compound	system	method	remark	result
the reaction CpH* → (Cp)* + H* on Si-terminated ZrSi2(021) (axes c < a < b)	-	r2SCAN+rVV10//rev-vdW-DF2	the same calculation in rev-vdW-DF2 missed its lab check	activation barrier from the adsorbed reactant 1.12 eV; energy of the transition state relative to the gas-phase reactant -0.60 eV
reaction Ru(C2H5)(Cp)* → Ru(Cp)* + C2H5* on Ru(10-11)	-	optB88-vdW//rev-vdW-DF2	the same calculation in rev-vdW-DF2 missed its lab check; the barrier may be far too high, as the path may not begin at the reactant's lowest pose	activation barrier from the adsorbed reactant 0.66 eV
the reaction CH3C(CH2)OH* → CH3C(CH)OH* + H* on Ni/Si-terminated NiSi(111)	-	r2SCAN+rVV10//rev-vdW-DF2	the same calculation in rev-vdW-DF2 missed its lab check	activation barrier from the adsorbed reactant 1.63 eV; energy of the transition state relative to the gas-phase reactant -0.46 eV
the reaction NH2* → NH* + H* on Al/Ni-terminated NiAl(110)	-	r2SCAN+rVV10//rev-vdW-DF2	the same calculation in rev-vdW-DF2 missed its lab check	activation barrier from the adsorbed reactant 0.89 eV
the reaction CH3C(CH2)CH3* → CH3C(CH)CH3* + H* on Al-terminated Al3Ti(110)	-	r2SCAN+rVV10//rev-vdW-DF2	the same calculation in rev-vdW-DF2 missed its lab check; the surface itself rearranges	activation barrier from the adsorbed reactant 1.23 eV; energy of the transition state relative to the gas-phase reactant 0.67 eV
the reaction Si3H8* → SiH3SiHSiH3* + H* on Si-terminated NbSi2(10-12)	-	RPBE//rev-vdW-DF2	it probably has a faster way to split	activation barrier from the adsorbed reactant 0.20 eV; energy of the transition state relative to the gas-phase reactant 0.04 eV
the reaction COOH* → CO* + OH* on Mo(321)	-	r2SCAN+rVV10//rev-vdW-DF2	the same calculation in rev-vdW-DF2 missed its lab check	activation barrier from the adsorbed reactant 0.50 eV
surface reaction Al(CH3)2ClI_ads → Al(CH3)2I_ads + Cl_ads on Al3Sc(111), Al/Sc termination	-	r2SCAN+rVV10//rev-vdW-DF2	the same calculation in rev-vdW-DF2 missed its lab check	activation barrier from the adsorbed reactant 0.34 eV
CoO–acac bond cleavage in CoO(acac)*, leaving CoO* and acac*, on Co(0001)	acac: acetylacetonate	rev-vdW-DF2	this method missed its lab check; the saddle has no imaginary mode on a rigid slab	activation barrier from the adsorbed reactant 0.78 eV
CH3CH(CH3)NCCHNC(C)CH3* → CH3CH(CH3)NCCHN* + CH3CC* on Al/Co-terminated CoAl(110)	-	rev-vdW-DF2	this method missed its lab check; the program warned about an electronic state	activation barrier from the adsorbed reactant 0.82 eV
Rh(CH2CHCH2)_ads → Rh_ads + CH2CHCH2_ads on rhodium (111)	-	optB88-vdW//rev-vdW-DF2	the same calculation in rev-vdW-DF2 missed its lab check	activation barrier from the adsorbed reactant 0.41 eV
*SiHOC(CF3)(CHC(CF3)(O)) dissociation to *hfac + *SiH on Ir(111)	hfac: hexafluoroacetylacetonate	rev-vdW-DF2	this method missed its lab check	activation barrier from the adsorbed reactant 0.63 eV
F-transfer step from adsorbed CFCO to the Cu(111) surface, CFCO* → CCO* + F*	-	optB88-vdW//rev-vdW-DF2	the same calculation in rev-vdW-DF2 missed its lab check	activation barrier from the adsorbed reactant 0.22 eV
Co(NO)_ads → Co_ads + NO_ads on Co/Si-terminated CoSi(100)	-	rev-vdW-DF2	this method missed its lab check; an earlier saddle may be higher	activation barrier from the adsorbed reactant 0.75 eV
the reaction CHNH* → CNH* + H* on Si/Ti-terminated C54-TiSi2(131) (axes a < b < c)	-	rev-vdW-DF2	this method missed its lab check	activation barrier from the adsorbed reactant 0.82 eV
CH3N_ads → CH2N_ads + H_ads on aluminum-terminated Al3Ta(110)	-	RPBE//rev-vdW-DF2	-	activation barrier from the adsorbed reactant 1.18 eV
BO* → B* + O* on Si-terminated tetragonal MoSi2(112)	-	optB88-vdW//rev-vdW-DF2	the same calculation in rev-vdW-DF2 missed its lab check; a lower path, on which other bonds change too, may exist	activation barrier from the adsorbed reactant 1.72 eV
CH3C(C)CH2(ads) → CH3C(C)CH(ads) + H(ads) on Al-terminated γ-TiAl(110)	-	r2SCAN+rVV10//rev-vdW-DF2	the same calculation in rev-vdW-DF2 missed its lab check; the slab's lower magnetic state isn't used	activation barrier from the adsorbed reactant 0.69 eV
reaction Cu(acac)2* → Cu(acac)* + acac* on Al-terminated θ-CuAl2(001) precovered with 3.8 CH3 per nm²	1.83 nm² cell, acac: acetylacetonate	r2SCAN+rVV10//rev-vdW-DF2	the same calculation in rev-vdW-DF2 missed its lab check on clean surfaces' barriers; the surface itself rearranges; it may split as it lands; the barrier may be far too high, as the path may not begin at the reactant's lowest pose; the layer rearranges into a higher form than its reference, and a lower one may exist; the search may have missed a lower arrangement of the layer; an earlier saddle may be higher	activation barrier from the adsorbed reactant 0.70 eV
CH3N(CH2)CH2_ads → CH3N(CH)CH2_ads + H_ads on aluminum-terminated RuAl(100)	-	rev-vdW-DF2	this method missed its lab check	activation barrier from the adsorbed reactant 1.22 eV
surface reaction CH3C(O)CHCCH_ads → CH2C(O)CHCCH_ads + H_ads on IrAl(110), Al/Ir termination	-	rev-vdW-DF2	this method missed its lab check	activation barrier from the adsorbed reactant 0.95 eV
cyclo[CH(CH3)CH2CH2CH2CH2]_ads → cyclo[C(CH3)CH2CH2CH2CH2]_ads + H_ads at the platinum (111) surface	-	rev-vdW-DF2	this method missed its lab check	activation barrier from the adsorbed reactant 0.79 eV; energy of the transition state relative to the gas-phase reactant 0.01 eV
chain-breaking step C6* → 2 CCC* on the Si-terminated Mo3Si(110) slab	chain-C6: a chain of bare carbon atoms	r2SCAN+rVV10//rev-vdW-DF2	the same calculation in rev-vdW-DF2 missed its lab check; a much lower path may exist	activation barrier from the adsorbed reactant 2.36 eV
elementary step CH3C* → CH2C* + H* on the Si-terminated (011) surface of IrSi (axes b < a < c)	-	optB88-vdW//rev-vdW-DF2	the same calculation in rev-vdW-DF2 missed its lab check	activation barrier from the adsorbed reactant 0.85 eV
the reaction Ni(CH2CHCH)(Cp)* → Ni(Cp)* + CH2CHCH* on Si-terminated NiSi2(111)	-	optB88-vdW//rev-vdW-DF2	the same calculation in rev-vdW-DF2 missed its lab check; DFT didn't follow the whole path	activation barrier from the adsorbed reactant 0.20 eV
CH2C(CH2)N_ads → CH2C(CH)N_ads + H_ads on silicon-terminated TaSi2(10-12)	-	rev-vdW-DF2	this method missed its lab check; the surface itself rearranges	activation barrier from the adsorbed reactant 0.91 eV
the reaction C2* → 2 C* on Si-terminated TiSi(210) (axes b < c < a)	-	RPBE//rev-vdW-DF2	the surface itself rearranges; only an estimate, as no saddle converged	activation barrier from the adsorbed reactant 1.62 eV
reaction MoH2Cp2* → MoH2(cyclo[CCHCHCHCH])(Cp)* + H* on Mo/N-terminated β-Mo2N(001)	-	r2SCAN+rVV10//rev-vdW-DF2	the same calculation in rev-vdW-DF2 missed its lab check; it probably has a faster way to split	activation barrier from the adsorbed reactant 0.53 eV; energy of the transition state relative to the gas-phase reactant -3.72 eV
the reaction SiO* → O* + Si* on Ru/Si-terminated CsCl-type RuSi(110)	-	rev-vdW-DF2	this method missed its lab check; a pose that displaces a surface atom is lower	activation barrier from the adsorbed reactant 0.83 eV
reaction NiCp(NO)* → Ni(cyclo[CCHCHCHCH])(NO)* + H* on Ni(111)	-	r2SCAN+rVV10//rev-vdW-DF2	the same calculation in rev-vdW-DF2 missed its lab check	activation barrier from the adsorbed reactant 0.86 eV; energy of the transition state relative to the gas-phase reactant -1.71 eV
reaction Co(tmeda)* → Co* + tmeda* on Si-terminated CoSi2(111) precovered with 2.7 Co per nm²	1.12 nm² cell, tmeda: tetramethylethylenediamine	rev-vdW-DF2	this method missed its lab check on clean surfaces' barriers; the barrier may be far too high, as the path may not begin at the reactant's lowest pose	activation barrier from the adsorbed reactant 1.28 eV; reverse activation barrier from the separately adsorbed products 1.25 eV; energy of the transition state less that on the clean surface, both relative to the gas 0.41 eV
H-transfer step from adsorbed CH3CC to the W(110) surface, CH3CC* → CH2CC* + H*	-	RPBE//rev-vdW-DF2	-	activation barrier from the adsorbed reactant 0.84 eV